DFT results

formula & space group & case & theory & remark & result \\
\hline
tetragonal LiOH & P4/nmm & two-dimensional crystal, 5 layers & r2SCAN+D3(BJ) & - & geometric thickness (center to center of the outermost atoms) 20.18 Å; mean spacing of neighbouring layers 4.142 Å \\
orthorhombic Ca₂MgPtPd(100) slab & Imm2 & 6.5 Å film & GGA-PBE & - & surface energy per unit area 0.94 J/m^2 \\
monoclinic In₅GaPAs₅ & Cm & - & mBJ & - & computed band-gap energy 0.52 eV \\
monoclinic Hf₃ZrSe₈ & C2/m & - & SevenNet-0+D3(BJ) (machine-learned potential) & - & volume per atom 24.2 Å³/atom \\
cubic Ge₅SiN₈ & F4̄3m & neutral germanium vacancy (VGe) (4-fold site), 28-atom cell, from the pure elements & PBE+D3(BJ) & - & energy of formation 8.53 eV \\
trigonal Ge₅Si₃ & P3m1 & neutral germanium vacancy (VGe) (site 3 of 5), 32-atom cell & GFN1-xTB (tight binding) & - & computed HOMO-LUMO energy gap ΔEHL 0.000 eV \\
hexagonal HfMoN₂(112̄0) slab & P6̄m2 & 4.4 Å film & GGA-PBEsol & - & mean nearest-neighbour distance 2.083 Å; slab thickness between the outermost nuclei 2.950 Å; minimum interatomic distance 2.019 Å \\
gamma-TiAl(110) slab & - & 12.0 Å film & GGA-PBE & - & surface energy per unit area 1.64 J/m^2 \\
rhombohedral InScAl₂O₆ & R3 & - & GGA-PBEsol & - & ΔE_mix vs. R3 InSc₃O₆ and R3 InAl₃O₆ 3.047 meV/atom \\
tetragonal Ni₃Fe & P4/mmm & gallium atom occupying an iron lattice site (GaFe), under +2.4% of biaxial strain in the (001) plane, 12.5% Ga & GGA-PBEsol & - & electronic density of states near the Fermi level (within about 0.4 eV) 0.866 states/eV per atom; DOS spin polarization near EF -53.43 %; total spin moment per cell 33.6 μ_B; largest atomic spin magnetic moment 2.849 μ_B \\
Ge2STe & Cm & (010) surface, 4.0 Å film & GGA-PBE & - & computed band-gap energy 1.04 eV \\
orthorhombic WMoS₄ & Pmmn & two-dimensional crystal, 2 layers & PBE+D3(BJ) & - & harmonic mean of the directional hole effective masses 0.957 m₀ \\
trigonal IrRh₂(112̄0) slab & P3̄m1 & 5.4 Å film & GGA-PBE & - & work function Φ 4.85 eV \\
orthorhombic NiCuO₄(110) slab & Imma & 7.9 Å film & GGA-PBEsol & - & work function Φ 6.71 eV \\
hexagonal WMo₃Te₈ & P6̄m2 & neutral tellurium vacancy (VTe) (site 2 of 4), 36-atom cell & DFT-LDA & doubtful: the moment doesn't fit the electron count, so bands are partly filled on this k-mesh & total spin moment per cell 1.068 μ_B; largest atomic spin magnetic moment 0.320 μ_B \\
trigonal Ga₂AlAsSb₂(112̄0) slab & P3m1 & 4.2 Å film & GGA-PBEsol & - & computed band-gap energy 1.34 eV \\